First-principles data

| formula | symmetry | case | experiment | functional | remark | result |
|---|---|---|---|---|---|---|
| hexagonal WP | P-6m2, hexagonal | - | WP (Pnma): density 12.4 g/cm³ | DFT-PBE | - | calculated density 12.17 g cm⁻³; mean NN distance 2.468 Å; unit cell dimension a 3.246 Å; lattice constant c 3.213 Å; mean distance between the tungsten site and the 6 closest atoms 2.468 Å |
| trigonal MoWCr2N4 | P3m1, trigonal | P3m1 order with 14% unlike pairs | - | DFT-PBE | - | calculated density 9.940 g cm⁻³; mean NN distance 2.083 Å; unit cell dimension a 2.783 Å; lattice constant c 21.91 Å |
| monoclinic In2B3As2Sb3 | Cm, monoclinic | - | - | DFT-PBEsol | - | calculated density 6.345 g cm⁻³; mean NN distance 2.285 Å; unit cell dimension a 12.01 Å; lattice parameter b 3.397 Å; lattice constant c 11.17 Å; conventional unit-cell parameter β 116.8 ° |
| hexagonal YN | P63/mmc, hexagonal | started as wurtzite | YN (Fm-3m): density 5.89 g/cm³ (X-ray density) | DFT-PBE | - | calculated density 4.952 g cm⁻³; mean NN distance 2.325 Å; unit cell dimension a 4.026 Å; lattice constant c 4.916 Å; shortest interatomic distance involving Y 2.325 Å |
| cubic AlLaO3 | Pm-3m | +1% uniaxial strain along [110] | unstrained AlLaO3 (perovskite, R-3c): density 6.532 g/cm³ (from unit-cell volume) | DFT-r2SCAN | - | calculated density 6.502 g cm⁻³; mean NN distance 2.051 Å; min. La–1NN distance 2.676 Å; maximum first-shell La–neighbour separation r_max 2.705 Å; strain averaged over the two transverse directions -0.208 % |
| rhombohedral KAsSiO | R3m, rhombohedral | - | - | DFT-r2SCAN | - | calculated density 2.044 g cm⁻³; mean NN distance 2.033 Å; unit cell dimension a 4.748 Å; lattice constant c 19.74 Å; average Si-site bond length (first coordination sphere) 1.561 Å |
| Cr2Te3 | R-3 | - | Cr2Te3 (P-31c): density 7 g/cm³ | DFT (LDA) | - | calculated density 7.387 g cm⁻³; mean NN distance 2.648 Å; unit cell dimension a 6.643 Å; lattice constant c 17.18 Å; mean distance between the tellurium site and the 4 closest atoms 2.657 Å |
| cubic CaSO4 | F-43m, cubic | +1% uniaxial strain along [001] | unstrained CaSO4 (Cmcm): density 2.96 g/cm³ (anhydrous) | DFT-PBEsol | - | calculated density 1.494 g cm⁻³; mean NN distance 1.595 Å; min. S–1NN distance 1.477 Å; maximum first-shell S–neighbour separation r_max 1.477 Å; strain averaged over the two transverse directions -0.473 % |
| TaNbSi2C4 | P3m1 | P3m1 order with 20% unlike pairs | - | DFT-PBEsol | - | calculated density 6.468 g cm⁻³; mean NN distance 1.963 Å; unit cell dimension a 3.204 Å; lattice constant c 21.84 Å |
| cubic Ta | Im-3m, cubic | - | density 16.69 g/cm³ (298 K), a = 3.296 Å (polycrystal, 298 K) | DFT-PBEsol | - | calculated density 16.98 g cm⁻³; mean NN distance 2.844 Å; unit cell dimension a 3.283 Å; mean distance between the tantalum site and the 8 closest atoms 2.844 Å |
| monoclinic ReWS2Te2 | Pm, monoclinic | - | - | PBE+D3(BJ) | - | calculated density 8.756 g cm⁻³; mean NN distance 2.496 Å; unit cell dimension a 6.039 Å; lattice parameter b 3.266 Å; lattice constant c 13.26 Å; conventional unit-cell parameter β 91.60 ° |
| cubic GaV2O4 | Fd-3m, cubic | +1% biaxial strain in the (110) plane | - | DFT (LDA) | - | calculated density 5.734 g cm⁻³; mean NN distance 1.874 Å; min. O–1NN distance 1.817 Å; maximum first-shell O–neighbour separation r_max 2.020 Å; out-of-plane strain ε_⊥ for the (110) orientation -1.244 % |
| hexagonal Sc2MgSiO6 | P-6m2, hexagonal | - | - | DFT-PBE | - | calculated density 3.595 g cm⁻³; mean NN distance 1.890 Å; unit cell dimension a 3.358 Å; lattice constant c 11.27 Å; mean distance between the scandium site and the 3 closest atoms 2.032 Å |
| rhombohedral LaNaS2 | R-3m, rhombohedral | - | - | DFT-PBEsol | - | calculated density 3.786 g cm⁻³; mean NN distance 2.891 Å; unit cell dimension a 4.185 Å; lattice constant c 19.61 Å; mean distance between the lanthanum site and the 6 closest atoms 2.864 Å |
| 6H-GeC | - | started as P63mc (form 1) | - | DFT-r2SCAN | - | calculated density 5.902 g cm⁻³; mean NN distance 1.976 Å; unit cell dimension a 3.226 Å; lattice constant c 15.85 Å; shortest interatomic distance involving Ge 1.976 Å |
| zinc-blende BeS | F-43m, cubic | -3% uniaxial strain along [001] | unstrained BeS (cubic, F-43m): density 2.36 g/cm³ (298 K) | DFT-PBE | - | calculated density 2.382 g cm⁻³; mean NN distance 2.104 Å; min. Be–1NN distance 2.104 Å; maximum first-shell Be–neighbour separation r_max 2.104 Å; strain averaged over the two transverse directions 0.889 % |
| monoclinic AlScYN3 | Cm, monoclinic | - | - | DFT-PBEsol | - | calculated density 4.886 g cm⁻³; mean NN distance 2.123 Å; unit cell dimension a 14.22 Å; lattice parameter b 3.161 Å; lattice constant c 6.316 Å; conventional unit-cell parameter β 103.7 ° |
| GeSn3O8 | Pmmm | - | - | DFT-PBEsol | - | calculated density 6.672 g cm⁻³; mean NN distance 1.997 Å; unit cell dimension a 3.142 Å; lattice parameter b 6.608 Å; lattice constant c 6.673 Å; mean distance between the tin site and the 6 closest atoms 2.054 Å |
| hexagonal SbVTe4 | P-6m2, hexagonal | - | - | PBE+D3(BJ) | - | calculated density 7.119 g cm⁻³; mean NN distance 2.864 Å; unit cell dimension a 3.617 Å; lattice constant c 14.06 Å; mean distance between the tellurium site and the 3 closest atoms 2.864 Å |
| rock-salt SrTe | Fm-3m, cubic | - | density 4.83 g/cm³ (rock-salt), a = 6.65 Å (rock salt) | DFT-PBEsol | - | calculated density 4.961 g cm⁻³; mean NN distance 3.303 Å; unit cell dimension a 6.605 Å; mean distance between the tellurium site and the 6 closest atoms 3.303 Å |
| trigonal Ge2Au2Te5 | P-3m1, trigonal | - | - | r²SCAN+rVV10 | - | calculated density 8.614 g cm⁻³; mean NN distance 2.882 Å; unit cell dimension a 4.163 Å; lattice constant c 15.12 Å; mean distance between the gold site and the 3 closest atoms 2.827 Å |
| hexagonal Ni2CoCu | P-6m2, hexagonal | - | - | DFT-PBEsol | - | calculated density 9.373 g cm⁻³; mean NN distance 2.438 Å; unit cell dimension a 2.464 Å; lattice constant c 8.081 Å; mean distance between the copper site and the 12 closest atoms 2.489 Å |
| tetragonal Hf2CaBaO6 | I-42m, tetragonal | - | - | DFT-r2SCAN | - | calculated density 7.683 g cm⁻³; mean NN distance 2.185 Å; unit cell dimension a 5.731 Å; lattice constant c 8.296 Å; mean distance between the barium site and the 8 closest atoms 2.808 Å |
| orthorhombic PbGeO2 | Pnma, orthorhombic | - | - | rev-vdW-DF2 | - | calculated density 7.553 g cm⁻³; mean NN distance 2.002 Å; unit cell dimension a 5.266 Å; lattice parameter b 4.523 Å; lattice constant c 11.51 Å; mean distance between the lead site and the 4 closest atoms 2.413 Å |
| trigonal WTiN2 | P3m1, trigonal | - | - | DFT-r2SCAN | - | calculated density 10.80 g cm⁻³; mean NN distance 2.139 Å; unit cell dimension a 2.872 Å; lattice constant c 16.77 Å |
| hexagonal Hg2La | P6/mmm, hexagonal | - | a = 4.956, c = 3.637 Å (C32) | DFT-PBEsol | - | calculated density 11.82 g cm⁻³; mean NN distance 3.049 Å; unit cell dimension a 4.996 Å; lattice constant c 3.511 Å; mean distance between the mercury site and the 3 closest atoms 2.885 Å |
| orthorhombic ZnLi | Cmmm, orthorhombic | - | - | DFT-PBEsol | - | calculated density 4.145 g cm⁻³; mean NN distance 2.664 Å |
| trigonal Mo3ReSSe7 | P3m1, trigonal | - | - | PBE+D3(BJ) | - | calculated density 7.645 g cm⁻³; mean NN distance 2.505 Å; unit cell dimension a 3.248 Å; lattice constant c 25.17 Å; mean distance between the rhenium site and the 6 closest atoms 2.524 Å |
| hexagonal Laves phase Fe2Ti | - | - | a = 4.786, c = 7.81 Å (MgZn2 type, 69.5 at% Fe) | DFT-PBE | doubtful | calculated density 6.945 g cm⁻³; mean NN distance 2.497 Å; unit cell dimension a 4.766 Å; lattice constant c 7.756 Å; mean distance between the iron site and the 6 closest atoms 2.386 Å |
| orthorhombic Hf3SiO8 | Pmm2, orthorhombic | - | - | DFT-PBEsol | - | calculated density 9.058 g cm⁻³; mean NN distance 1.897 Å; unit cell dimension a 3.399 Å; lattice parameter b 7.043 Å; lattice constant c 5.295 Å; mean distance between the silicon site and the 4 closest atoms 1.777 Å |
| alpha-quartz-type BPO4 | - | - | density 3.05 g/cm³ (quartz type, sink-float), a = 4.47, c = 9.93 Å (low-quartz, prepared under high pressure) | DFT-PBEsol | - | calculated density 3.022 g cm⁻³; mean NN distance 1.476 Å; unit cell dimension a 4.493 Å; lattice constant c 9.972 Å; mean distance between the boron site and the 4 closest atoms 1.465 Å |
| hexagonal NbKNCl | P-6m2, hexagonal | - | - | DFT-PBEsol | - | calculated density 4.630 g cm⁻³; mean NN distance 2.451 Å; unit cell dimension a 3.129 Å; lattice constant c 15.35 Å; mean distance between the potassium site and the 3 closest atoms 2.641 Å |